Calculated properties

1. the reaction ZrCpCl3(g) + Si2H6(g) → ZrSi2(s) + CpH(g) + H2(g) + 3 HCl(g): RPBE//rev-vdW-DF2 (remark: this method missed its lab check, putting depositions too far uphill) ΔE<sub>rxn</sub> (electronic) 3.27 eV, free energy of reaction, ΔG<sub>r</sub>, at 200 °C and a partial pressure of 1 bar for each gas 1.59 eV, free energy of reaction, ΔG<sub>r</sub>, at 300 °C and a partial pressure of 1 bar for each gas 1.26 eV, free energy of reaction, ΔG<sub>r</sub>, at 400 °C and a partial pressure of 1 bar for each gas 0.93 eV